DFT results

According to MACE-MPA-0 (machine-learned potential), MgSnZn2O4 (P2/m) has an energy of formation of -1.54 eV per atom. At the HSE06 hybrid DFT level, Sc2Re2BC2 (P1) shows an energy of formation of -0.46 eV per atom. At the HSE06 hybrid DFT level, GaAl3P3As (R3m) shows an energy of formation of -0.65 eV per atom. At the r2SCAN+D3(BJ) level, Ga2S2Te (#166) shows an energy of formation of -0.50 eV per atom.